Crystal & Space group & Functional & Result \\
\hline
Cs2PbO3 & Cmcm & r²SCAN & Cs phonon band center 65 cm-1; Pb phonon band center 125 cm-1; O phonon band center 312 cm-1 \\
Y$_{3}$Mg$_{7}$Ru & P6$_{3}$/mmc & r²SCAN & Y phonon band center 121 cm-1; Mg phonon band center 179 cm-1; Ru phonon band center 139 cm-1 \\
La$_{2}$CuZnAs$_{2}$O$_{2}$ & P$\bar{4}$m2 & r²SCAN & La phonon band center 132 cm-1; Cu phonon band center 110 cm-1; Zn phonon band center 133 cm-1; As phonon band center 148 cm-1; O phonon band center 371 cm-1 \\
MnB2O4 & C2/c & r²SCAN+U & Mn phonon band center 181 cm-1; B phonon band center 838 cm-1; O phonon band center 573 cm-1 \\
Li$_{3}$GdP$_{2}$ & P$\bar{3}$m1 & r²SCAN & Li phonon band center 352 cm-1; Gd phonon band center 103 cm-1; P phonon band center 234 cm-1 \\
CoMnTeO6 & P42nm & r²SCAN+U & Co phonon band center 239 cm-1; Mn phonon band center 326 cm-1; Te phonon band center 247 cm-1; O phonon band center 466 cm-1 \\
Na2MgPb & P63/mmc & r²SCAN & phonon band centre 126 cm-1; first-moment Debye temperature 241 K; width of the largest phonon bandgap 42 cm-1; vibrational zero-point energy 23.3 meV per atom; constant-volume specific heat (Cv, 298 K) 0.347 J g⁻¹ K⁻¹ \\
KGa(SO$_{4}$)$_{2}$ & C2/m & r²SCAN & K phonon band center 111 cm-1; Ga phonon band center 227 cm-1; S phonon band center 697 cm-1; O phonon band center 524 cm-1 \\